Simulation summary

crystal; symmetry; case; theory; remark; result; measured
2H-lead iodide; P-3m1; neutral Cu interstitial, (0001) biaxial strain ε = -3%, 27-atom cell, Pb-rich limit; rev-vdW-DF2; doubtful; defect formation energy 1.73 eV; -
Ge3C (11-20) surface; P-6m2; 7.2 Å thick film; DFT (LDA); doubtful: it includes the strain energy of another functional's geometry; surface formation energy 0.26 J m-2; -
cadmoselite (cadmium selenide); -; (10-10) face, 11.4 Å thick film; WC; -; electron affinity 4.59 eV; CdSe (P63mc): electron affinity = 4.95 eV (approximate value)
YScAl2N4; Pmm2; -; DFT-PBEsol; -; volume per atom 10.7 Å3/atom; -
Ta2W2CN3; Fmm2; -; rSCAN; doubtful: it includes the strain energy of another functional's geometry; formation energy referenced to the Pmm2 phases of TaWN2 and TaWC2 -160.4 meV atom⁻¹; -
GeIn2Te4; R-3m; isolated sheet, 2-layer-thick film; optB88-vdW; -; D(E) averaged from about 0.2 eV below to about 0.2 eV above EF 0.241 states/eV per atom; -
CdMgTe2; P-4m2; -; DFT-PBEsol; -; volume per atom 33.6 Å3/atom; -
HfTiGa2As2; C2; Nb replacing Ti, 1 out of 6; DFT (r2SCAN); -; D(E) averaged from about 0.4 eV below to about 0.4 eV above EF 0.274 states/eV per atom; -